Computed values

According to r²SCAN ΔSCF on r²SCAN+rVV10 geometries, a C atom (bonded to O and 2 C; one of 2 alike) of intact adsorbed acetylacetone (enol) on hydroxylated monoclinic HfO₂(1̄11) slab carrying 2.3 terminal OH groups, 2.3 bridging OH groups and 2.3 H₂O molecules per square nanometer of surface (surface concentration Γ = 0.76 nm⁻²) (remark: not checked against measurements; at best metastable, as a reacted form is lower) has an initial-state part of the C 1s shift (relative to C bonded to O and 2 C in gaseous Hacac, C-O 1.25 Å, C-C 1.43 to 1.50 Å) of 1.36 eV.